Computed values

PBE0 predicts that AlGa3In2As6 (space group P3m1) has a calculated direct gap Eg,dir of 1.471 eV.

DFT-LDA predicts that GaAlInP3 (space group Cm) has a calculated direct gap Eg,dir of 1.100 eV.

DFT (PBE) gives NaAlAsI (space group Fmmm) (+1% biaxial strain in the (010) plane) a longest Na bond length in the first coordination shell of 3.550 angstrom and an εzz (z normal to the (010) plane) of -0.405 %.

PET-OMAD-S+D3(BJ) (machine-learned potential) gives Ga3P2As (space group Imm2) an E_form of -0.34 eV/atom.